1. Tl4S3 [P21/c]: r²SCAN+rVV10 dE_g/dP -44.4 meV/GPa, calculated band-gap deformation potential dE_g/d ln V 1.21 eV, calculated logarithmic volume derivative of the minimum direct bandgap 1.14 eV, inverse volume compressibility 27.3 GPa
2. strontium silicofluoride [Fm-3m]: r²SCAN shifted to the HSE06 gap direct absorption onset at α = 10 μm⁻¹ 10.64 eV, α_direct at λ = 589 nm 0.00 per μm, ideal PCE at 0.5 μm absorber thickness (direct transitions only) 0.0 %
3. Ca2Mg3Pt2 [C2/m]: DFT (r2SCAN) plasma energy ħω_p 4.48 eV, square root of the mean-square Fermi velocity 6.04 ×10⁵ m/s, bulk resistivity × electron mean free path 15.9 ×10⁻¹⁶ Ω m², lowest plasma frequency ω_p 4.03 eV, highest plasma frequency ω_p in any direction 4.73 eV, ρλ along the most favorable axis 14.4 ×10⁻¹⁶ Ω m²
4. MnTaNbO6 [P42nm]: r²SCAN+U dE_g/dP -27.8 meV/GPa, calculated band-gap deformation potential dE_g/d ln V 5.22 eV, calculated logarithmic volume derivative of the minimum direct bandgap 5.22 eV, logarithmic volume derivative of the magnetic moment 0.14, inverse volume compressibility 188 GPa
5. LaCu2AlSn [P4/nmm]: DFT (r2SCAN) ε_2 at 3 eV excluding the intraband (Drude) term 12, ε_2 at 5 eV excluding the intraband (Drude) term 9.8
6. SrCaZn2Bi4 [I4mm]: r²SCAN+rVV10 ε_2 at 3 eV excluding the intraband (Drude) term 22, ε_2 at 5 eV excluding the intraband (Drude) term 8.2
7. BaAg(SO4)2 [P-1]: DFT (r2SCAN) total magnetic moment per atom 0.00 μ_B/atom
8. Ba2Co(PO4)2 [P21/c]: r²SCAN+U nearest-neighbour P–O distance 1.52 Å, nearest-neighbour Co–O distance 2.06 Å, nearest-neighbour Ba–O distance 2.64 Å
9. C6H5N2Cl [P-1]: r²SCAN+rVV10 energy spacing of the two uppermost valence bands 0.00 eV
10. C7H8ClCuN3O2 [P-1]: r²SCAN+rVV10 calculated band gap 1.68 eV
11. BaMoSbO6 [P312]: r²SCAN+U bulk modulus B_0 91 GPa
12. Hf2Zr3Ga3 [P63/mcm]: DFT (r2SCAN) nearest-neighbour Zr–Ga distance 2.76 Å, nearest-neighbour Hf–Ga distance 2.86 Å
13. LiLa2Al3 [R-3m]: DFT (r2SCAN) wavelength of the dip in R(λ) 700 nm, reflectance at the dip 61 %
14. SrPtSn [C2/m]: DFT (r2SCAN) plasma energy ħω_p 3.63 eV, square root of the mean-square Fermi velocity 5.76 ×10⁵ m/s, bulk resistivity × electron mean free path 23.1 ×10⁻¹⁶ Ω m², lowest plasma frequency ω_p 2.38 eV, highest plasma frequency ω_p in any direction 4.62 eV, ρλ along the most favorable axis 14.4 ×10⁻¹⁶ Ω m²
15. La4CoSi [P-1]: DFT (r2SCAN) total magnetic moment per atom 0.00 μ_B/atom
16. SrMnSbF [P4/nmm]: DFT (r2SCAN) Mn spin moment magnitude (with SOC) 4.12 μ_B